Computed values

crystal; space group; case; method; remark; result
hfac* + HCOOH* → Hhfac* + HCOO* on Rh(211); -; Hhfac: hexafluoroacetylacetone (enol), hfac: hexafluoroacetylacetonate; optB88-vdW//rev-vdW-DF2; the same calculation in rev-vdW-DF2 missed its lab check; reaction barrier referenced to the separately adsorbed reactants 0.04 eV
Si dangling bond (backed by three O) with added H near the interface of SiO2 on Si(001) (model 4); -; 3.8 Å into the amorphous SiO2 from interface 1; DFT-HSE06; "one site in one model; a lower structure may be missing; this method missed its lab check"; passivation reaction energy referenced to molecular H2 (E_F at Si mid-gap, negative = exothermic) -1.31 eV
B-substituted wurtzite Al0.67Sc0.33N (8.33% cation-site substitution); -; (0001) film at -3% biaxial strain, one quasi-random Al28Sc16B4N48 cell, lowest unconstrained path found for polarization reversal in 48 formula units; HSE06 on r²SCAN+rVV10 geometries; -; theoretical band gap (at the transition state) 3.88 eV
B at the coincidence interface of Mo(110) with bcc Ta(110); -; one solute atom per 0.63 nm², matched at 9:8 surface cells, rotated by 19.5°, Ta strained by 1.1% and 1.1%; DFT-PBEsol; "not checked against measurements; an idealized interface, with no sites tried inside the Ta; an atom of the conductor has entered the other material"; E_seg,min (from a bulk Mo interstitial site, negative if bound) -1.88 eV
Al on Mo's site in a stack of amorphous Al2O3 between Mo(110) electrodes; -; in the electrode's outer plane at interface 1, at a site bonded to 3 Al + 10 Mo, 8.9×10¹³ per cm²; DFT-PBEsol; "one site in one model; only its sign was checked against measurements"; electron barrier shift (positive for an increase in effective work function) -0.18 eV
LuZn3; No. 62; r2SCAN structure, axes b < a < c; r²SCAN + SOC; -; "resistivity–mean free path product for transport along a, constant-λ approximation 15.8 ×10⁻¹⁶ Ω m²; ρ₀λ product along b (constant mean free path approximation) 12.7 ×10⁻¹⁶ Ω m²; (ρ₀λ)_c, constant mean free path 25.3 ×10⁻¹⁶ Ω m²; ρ_0λ from the directionally averaged conductivity in the constant-mean-free-path approximation 16.5 ×10⁻¹⁶ Ω m²"
H_fcc/Ru(0001) at θ_H = 1; -; "C atom (in C9H24NO3Si, which has no bond to the surface; bonded to 2 H, O and C; 3.9 Å above the adsorbate-free surface's top heavy atom) of reacted (3-aminopropyl)triethoxysilane (turned into C9H24NO3Si (with H from the slab, with no bond to the surface)), coverage 0.63 per nm²"; PBEsol ΔSCF on r²SCAN+rVV10 geometries; "its lab check passed, but had no case like this; other products may be lower; the hole is probably overscreened in this small cell"; C 1s core-level binding energy (CLBE, Fermi-level reference, aligned to one measured peak) 286.60 eV
stepped H-covered Si(001)-(2×1) with SB steps of the rebonded type; -; "reaction SiHCl3(g) + H* → SiHCl2* + HCl(g) (exchange with a surface group; the two bonds swap partners) at a surface Si atom that is rebonded to a step, 4.73 nm² cell"; transition-state theory on ωB97M-V//r²SCAN+rVV10; not checked against measurements; "log k (base 10, s⁻¹) referenced to the adsorbed state, T = 800 °C 3.3; log k (base 10, s⁻¹) referenced to the adsorbed state, T = 1000 °C 4.9"
amorphous HfO2 with 6.7 OH per nm²; -; reaction OH* + Si(nBu)(OH)3 → C4H11O3Si* + H2O (Si(nBu)(OH)3 = butyltrihydroxysilane), 1.19 nm² cell, gas at 10 Pa; transition-state theory on rev-vdW-DF2//r²SCAN+rVV10; "this method missed its lab check on sticking probabilities; a lower path may exist; one patch of a glass that a learned potential made; with estimated vibrations"; "log10 of the net turnover frequency in s⁻¹ at 150 °C, neglecting competing reactions 4.3; log10 of the net turnover frequency in s⁻¹ at 250 °C, neglecting competing reactions 4.3; log10 of the net turnover frequency in s⁻¹ at 350 °C, neglecting competing reactions 4.2; log10 of the net turnover frequency in s⁻¹ at 450 °C, neglecting competing reactions 4.0"
an isolated pair of neutral In and Re atoms; -; lowest electronic state found, spin-unrestricted; scalar-relativistic r²SCAN; spin-contaminated, so the true ground state's may differ; "difference between the numbers of majority- and minority-spin electrons at 0.5 Å 0.00; difference between the numbers of majority- and minority-spin electrons at 0.6 Å 0.00; difference between the numbers of majority- and minority-spin electrons at 1.6 Å 2; difference between the numbers of majority- and minority-spin electrons at 2.2 Å 4"
zinc-blende AlP; F-43m; O on P's site, charge +1, O relaxed off the site; PBEsol (partly with r²SCAN force constants) + T-matrix; "not checked against measurements; the defect's scattering is probably a little low; a weak resonance can come from the cell's size"; phonon frequency at the scattering resonance 5.9 THz
N≡Ge3 in place of •Ge≡Ge3 near the (001) Ge/Al2O3 interface; -; 0.5 Å into the Ge from interface 2, the lower (001) face of Ge against Al2O3; DFT-HSE06; one site in one model; "net magnetic moment (spin only) in charge state -1 1 μB; d_min of the N atom (bond to Ge, q = -1) 1.908 Å; partial charge of the nitrogen atom from intrinsic atomic orbitals, charge state -1 -0.84 e; largest local magnetic moment by Hirshfeld analysis, on Ge, charge state -1 0.09 μB"